DFT results

Calculations on the reaction O-[C4H12NSi]* + HfI4 → O-HfI3* + [C4H12NSi]I at a full inhibitor layer of bis(dimethylamino)dimethylsilane (bound by SiMe2(NMe2)2 + H* → SiC4H12N* + C2H7N; 2.1 per nm²) on amorphous SiO2 surface with an OH density of 4.1 nm⁻² (1.45 nm² surface unit cell) with HSE06-D3(BJ)//r2SCAN+rVV10 (remark: not checked against measurements; one patch of a glass that a learned potential made; the slab has a lower form) yield a ΔE‡ relative to the separated reactants of 0.73 eV, an ETS − EIS, with the adsorbed state as initial state (IS) of 1.67 eV, a ΔEr for forming the adsorbed products from the non-interacting reactants of 0.28 eV and a net reaction energy with reactants and products at infinite separation of -0.05 eV.

Calculations on the reaction [C5H7O2]* + HfCp2Cl2 → Cl* + [C5H7O2]Hf(C5H5)2Cl* (HfCp2Cl2 = dichlorobis(cyclopentadienyl)hafnium) at a full inhibitor layer of acetylacetone (enol) (bound by Hacac → C5H7O2* + ½ H2; 2.5 per nm²), less one molecule per cell, on bare Ru(0001) surface (1.57 nm² surface unit cell) with r2SCAN+rVV10 (remark: not checked against measurements) yield a ΔE‡ relative to the separated reactants of -0.54 eV, an ETS − EIS, with the adsorbed state as initial state (IS) of 0.62 eV and a ΔEr for forming the adsorbed products from the non-interacting reactants of -1.34 eV.

With r2SCAN+rVV10, we obtain for the reaction [C2H2N3]* + Ru(EtCp)2 → EtCp* + [C2H2N3]Ru(EtCp) (Ru(EtCp)2 = bis(ethylcyclopentadienyl)ruthenium) at a full inhibitor layer of 1,2,4-triazole (bound by triazole + NH2* → C2H2N3* + NH3; 3.4 per nm²) on amorphous Si3N4 with 4.3 NH2 and 4.3 NH per nm² (1.16 nm² cell) (remark: not checked against measurements; from a constrained structure, not a true saddle; its edge-sharing tetrahedra may be unusually reactive; one patch of a glass that a learned potential made; the slab has a lower form) a ΔE‡ relative to the separated reactants of 4.14 eV and an ETS − EIS, with the adsorbed state as initial state (IS) of 5.03 eV.

With r2SCAN+rVV10, we obtain for the reaction Hf(NMe2)4 → C8H23HfN4* + H* (by C-H scission; Hf(NMe2)4 = tetrakis(dimethylamido)hafnium) at a full inhibitor layer of acetic acid (bound by AcOH → C2H3O* + O* + ½ H2; 3.9 per nm²), less one molecule per cell, on bare Mo(110) surface (1.54 nm² surface unit cell) (remark: not checked against measurements; an unconfirmed saddle) a ΔE‡ relative to the separated reactants of -1.45 eV, an ETS − EIS, with the adsorbed state as initial state (IS) of 0.31 eV and a transition-state energy difference between the inhibited and uninhibited surfaces (inhibited − uninhibited, each at its best site) of 1.80 eV.

With rev-vdW-DF2//r2SCAN+rVV10, we obtain for the reaction Mo(CO)6 → Mo(CO)5* + CO* at a full inhibitor layer of butyltrihydroxysilane (bound by Si(nBu)(OH)3 → SiC4H11O3* + ½ H2; 5.4 per nm²), less one molecule per cell, on bare W(110) surface (1.48 nm² surface unit cell) (remark: not checked against measurements; from a constrained structure, not a true saddle; the inhibitors move aside, over an unknown barrier; the reference layer relaxed to a lower form) a ΔE‡ relative to the separated reactants of 1.76 eV, an ETS − EIS, with the adsorbed state as initial state (IS) of 2.23 eV and a transition-state energy difference between the inhibited and uninhibited surfaces (inhibited − uninhibited, each at its best site) of 6.60 eV.

Calculations on the reaction O-H* + Hf(NMe2)4 → O-Hf(NMe2)3* + HNMe2 (Hf(NMe2)4 = tetrakis(dimethylamido)hafnium) at a full inhibitor layer of ethanol (bound by EtOH + OH* → C2H5O* + H2O; 5.9 per nm²) on amorphous HfO2 surface with an OH density of 6.7 nm⁻² (1.19 nm² surface unit cell) with optB88-vdW//r2SCAN+rVV10 (remark: not checked against measurements; a lower path may exist; from a constrained structure, not a true saddle; one patch of a glass that a learned potential made) yield a ΔE‡ relative to the separated reactants of 3.20 eV, an ETS − EIS, with the adsorbed state as initial state (IS) of 4.29 eV and a transition-state energy difference between the inhibited and uninhibited surfaces (inhibited − uninhibited, each at its best site) of 5.22 eV.

With HSE06-D3(BJ)//r2SCAN+rVV10, we obtain for the reaction O-H* + AlMe2(OiPr) → O-AlMe2* + iPrOH (AlMe2(OiPr) = isopropoxodimethylaluminium) at a full inhibitor layer of (dimethylamino)trimethylsilane (bound by SiMe3(NMe2) + H* → SiC3H9* + C2H7N; 2.7 per nm²), less one molecule per cell, on amorphous Al2O3 surface with an OH density of 7.2 nm⁻² (1.11 nm² surface unit cell) (remark: not checked against measurements; one patch of a glass that a learned potential made; the slab has a lower form) a ΔE‡ relative to the separated reactants of -2.36 eV, an ETS − EIS, with the adsorbed state as initial state (IS) of 0.05 eV, a transition-state energy difference between the inhibited and uninhibited surfaces (inhibited − uninhibited, each at its best site) of 0.05 eV, a ΔEr for forming the adsorbed products from the non-interacting reactants of -2.40 eV and a net reaction energy with reactants and products at infinite separation of -1.72 eV.